Simulation summary

Q: What does r2SCAN+rVV10 give for a neutral Sn-on-Au antisite (next to 3 Bi, 2 Cu and 3 Sn) in Au2Cu2Sn3Bi (P3m1, no. 156) (32-atom cell, from the pure elements)?
A: The defect formation enthalpy ΔHf is 0.91 eV.

Task: estimate the HISS result for the (1 1 0) facet of antifluorite dirubidium oxide (Fm-3m, no. 225) (19.0 Å film).
Answer: electron affinity 0.84 eV

Task: estimate the r2SCAN+rVV10 result for a free-standing 2D crystal of GaSnTe (R-3m, no. 166) (1 layer) (remark: doubtful: it includes the strain energy of another functional's geometry).
Answer: formation energy -0.16 eV per atom

Task: estimate the PBEsol result for the (3 1 1) facet of L1₂-ordered Pt3Ag (7.1 Å film).
Answer: WF 5.35 eV